vdW-DF-cx gives Ag substituting for Cu in MoNiCuAl (P4mm) (25% Ag) an electronic DOS in a window of about ±0.4 eV centered on the Fermi energy of 0.576 states/eV per atom. r²SCAN+rVV10 gives CuNi5Ag6Al4 (Fmm2) an electronic DOS in a window of about ±0.4 eV centered on the Fermi energy of 0.476 states/eV per atom. HSE06 gives a neutral Ni-on-Co antisite in MoCoNi2Si5 (I-4m2) (45-atom cell) an electronic DOS in a window of about ±0.4 eV centered on the Fermi energy of 0.289 states/eV per atom. HSE06 gives MgSc3Pt2 (Pmc21) an electronic DOS in a window of about ±0.4 eV centered on the Fermi energy of 0.648 states/eV per atom. LDA predicts that MnNiZn3Cd3 (Amm2) has an electronic DOS in a window of about ±0.4 eV centered on the Fermi energy of 0.441 states/eV per atom, a spin polarization around the Fermi energy of -19.23 % and a largest on-site spin moment of 3.219 Bohr magnetons. r2SCAN gives a neutral Sc vacancy (8-fold site) in Sc3Pt2Au (P4/mmm) (24-atom cell) an electronic DOS in a window of about ±0.4 eV centered on the Fermi energy of 0.552 states/eV per atom. HSE06 predicts that a neutral Ga antisite on the Al site (GaAl) (site 1 of 3) in Ca2CuGa3Al4 (P-4m2, #115) (30-atom supercell) has an electronic DOS in a window of about ±0.4 eV centered on the Fermi energy of 0.217 states/eV per atom. PBEsol gives substitutional Cu on the Pd site (CuPd) in Sc4Ru3Pd (P4/mmm, #123) (1 out of 4) an electronic DOS in a window of about ±0.4 eV centered on the Fermi energy of 0.544 states/eV per atom. r2SCAN gives C substituting for B in HfRuCo2B (P2/m) (1 in 6) (remark: doubtful: the average over energy may be far from the value at the Fermi level itself, and can even change the other way) an electronic DOS in a window of about ±0.4 eV centered on the Fermi energy of 0.391 states/eV per atom and a spin polarization around the Fermi energy of -37.72 %. optB88-vdW gives a neutral Zr vacancy (VZr) (next to 3 Se and 3 Te) in HfZr2Se3Te3 (P3m1, #156) (36-atom supercell) an electronic DOS in a window of about ±0.4 eV centered on the Fermi energy of 0.268 states/eV per atom. HSE06 gives Ni substituting for Mn in Mn2CoB2 (Cmmm) (25% Ni) an electronic DOS in a window of about ±0.4 eV centered on the Fermi energy of 0.260 states/eV per atom, a spin polarization around the Fermi energy of 11.67 %, a M_tot per cell of 12.5 Bohr magnetons and a largest on-site spin moment of 3.094 Bohr magnetons. r²SCAN+SOC predicts that Sc substituting for Hf in MgHfZrPd (P4mm) (1 in 8) has an electronic DOS in a window of about ±0.4 eV centered on the Fermi energy of 0.558 states/eV per atom. SOGGA gives Sr3Au2Sn3Pb (Cm, #8) an electronic DOS in a window of about ±0.4 eV centered on the Fermi energy of 0.417 states/eV per atom and a ΔH_mix relative to Sr3Au2Sn4 (C2/m) and Sr3Au2Pb4 (C2/m) of 5.816 meV per atom. optB88-vdW predicts that Na substituting for Hf in HfTiAsP (P-6m2) (1 in 8) has an electronic DOS in a window of about ±0.4 eV centered on the Fermi energy of 0.432 states/eV per atom. SOGGA gives Ti2CoNi2Si4 (P3m1, #156) an electronic DOS in a window of about ±0.4 eV centered on the Fermi energy of 0.354 states/eV per atom. HSE06+D3(BJ) gives HfTaSe3Te (P3m1, #156) an electronic DOS in a window of about ±0.4 eV centered on the Fermi energy of 0.311 states/eV per atom. LDA gives substitutional F on the O site (FO) in alpha-Ti2O3 (doped with 16.7% fluorine) an electronic DOS in a window of about ±0.4 eV centered on the Fermi energy of 0.435 states/eV per atom. vdW-DF2 predicts that Sn2Si4C3Ge3 (Pm, #6) (remark: doubtful) has an electronic DOS in a window of about ±0.4 eV centered on the Fermi energy of 0.227 states/eV per atom. r2SCAN predicts that substitutional Ti on the Ta site (TiTa) in TaIr (I41/amd, #141) (1 out of 18) has an electronic DOS in a window of about ±0.4 eV centered on the Fermi energy of 0.517 states/eV per atom. HSE06 predicts that a neutral Al vacancy (VAl) (3-fold site) in In3Al2N3As2 (Cm, #8) (30-atom supercell) (remark: doubtful: a missing or small moment may come from starting with too little spin, or none) has an electronic DOS in a window of about ±0.4 eV centered on the Fermi energy of 0.228 states/eV per atom. PBEsol gives substitutional vanadium on the Hf site in HfFe4Pt (F-43m, #216) (1 out of 4) (remark: doubtful) an electronic DOS in a window of about ±0.4 eV centered on the Fermi energy of 0.992 states/eV per atom, a spin polarization around the Fermi energy of -16.40 %, a M_tot per cell of 28.91 Bohr magnetons and a largest on-site spin moment of 1.988 Bohr magnetons. SOGGA11 predicts that a neutral Cu antisite on the Al site (CuAl) (site 1 of 4) in Co3Cu3Al8 (P-1, #2) (28-atom supercell) has an electronic DOS in a window of about ±0.4 eV centered on the Fermi energy of 0.446 states/eV per atom. r2SCAN predicts that UNCl (P4/nmm, #129) (remark: doubtful) has an electronic DOS in a window of about ±0.4 eV centered on the Fermi energy of 0.666 states/eV per atom and a spin polarization around the Fermi energy of 99.87 %. PBEsol predicts that a neutral Ta antisite on the W site (TaW) (site 4 of 6) in TaNbW14 (Cmmm, #65) (32-atom supercell) has an electronic DOS in a window of about ±0.4 eV centered on the Fermi energy of 0.409 states/eV per atom. r2SCAN predicts that a neutral Ag vacancy (site 3 of 3) in Ag3CuIn8 (P422) (24-atom cell) has an electronic DOS in a window of about ±0.4 eV centered on the Fermi energy of 0.388 states/eV per atom. LDA gives a neutral Si vacancy (Vac_Si) (site 2 of 2) in V12NiSi3 (Pmmm, #47) (32-atom supercell) an electronic DOS in a window of about ±0.4 eV centered on the Fermi energy of 1.212 states/eV per atom. r2SCAN gives substitutional Na on the W site (NaW) in WAl5 (P6322, #182) (1 out of 8) an electronic DOS in a window of about ±0.4 eV centered on the Fermi energy of 0.237 states/eV per atom. HSE06 gives Pd substituting for Au (site 2 of 2) in Au (C2/m) (1 in 27) (remark: doubtful) an electronic DOS in a window of about ±0.4 eV centered on the Fermi energy of 0.196 states/eV per atom. PBEsol predicts that a neutral La vacancy in La2GaSb4 (P-4m2) (28-atom cell) has an electronic DOS in a window of about ±0.4 eV centered on the Fermi energy of 0.322 states/eV per atom. r2SCAN predicts that a neutral vanadium vacancy (Vac_V) in Ba2V2O5 (P4/mmm, #123) (36-atom supercell) has an electronic DOS in a window of about ±0.4 eV centered on the Fermi energy of 0.283 states/eV per atom, a spin polarization around the Fermi energy of 80.32 % and a M_tot per cell of 10.79 Bohr magnetons. HISS predicts that BaPd2GeAs (I4/mmm, #139) has an electronic DOS in a window of about ±0.4 eV centered on the Fermi energy of 0.307 states/eV per atom. HSE12s gives a neutral Si antisite on the Mg site (SiMg) in MgNiSi (P4/nmm, #129) (48-atom supercell) an electronic DOS in a window of about ±0.4 eV centered on the Fermi energy of 0.351 states/eV per atom.